First-principles data

H6IrK2Rb (Fm-3m), neutral rubidium on the potassium site, 30-atom cell, μi = μi(pure element) by DFT-r2SCAN → energy of formation 0.02 eV